TaCoIrAl5 [No. 3], P2-ordered by MACE-MPA-0 (machine-learned potential) -> V/N 14.4 Å³/atom
Ta5Cr3 [P4/mmm], on the lattice of Ta5Mo3 by DFT (r2SCAN) -> N(E) within ~0.2 eV of E_F 1.236 states/eV per atom
V3Cr3Ge2 [Pmm2] by DFT (PBEsol) -> E_f -0.34 eV atom⁻¹
LuFeSi [No. 139] by DFT (r2SCAN) (remark: doubtful: it relaxed to a cell whose proportions differ from the given one's by over 8%; without LO-TO splitting) -> maximum zone-center phonon frequency (no LO-TO splitting) 356 1/cm
TaNbSe [No. 74] by PET-MAD-S 1.6 (machine-learned potential) (remark: doubtful: it includes the strain energy of another functional's geometry) -> total energy with respect to the P4mm configuration with 54% unlike-atom pairs 2.942 meV/atom
Sn6TeSe [No. 25], +1.6% (010) biaxial strain by DFT (PBEsol) -> a 4.392 Å, unit-cell parameter b 5.999 Å, unit-cell parameter c 17.28 Å, mass per unit volume 6.702 g cm⁻³, avg. NN distance r_NN 2.976 Å, shortest bond length from Sn to its first coordination sphere 2.873 Å
CrOCl, atomically thin sheet, -0.5% in-plane uniaxial strain perpendicular to the shortest lattice vector by DFT (PBEsol) -> highest spin moment of any atom 2.381 Bohr magnetons, strain energy E_s 0.320 meV/atom, uniaxial stress as force per unit width (positive for tension) -0.937 N/m
In2PbZrO6 [No. 146], in the Sc2PbZrO6 lattice by G0W0+BSE -> median ħω of optical transitions 6.924 eV
HfPd4Al3 [R-3m] by DFT (PBEsol) -> E_f -0.83 eV atom⁻¹
GeSb6S10 [No. 166], +3% (0001) biaxial strain by r2SCAN+rVV10 -> strain perpendicular to the (0001) plane -2.942 %
BaSr3SeTe3 [No. 38], -2% (010) biaxial strain by DFT (LDA) -> direction-averaged hole mass m_h (harmonic mean) 0.364 m_e
COSe [R3m], at 4 GPa by HSE06+D3 -> V/N 18.3 Å³/atom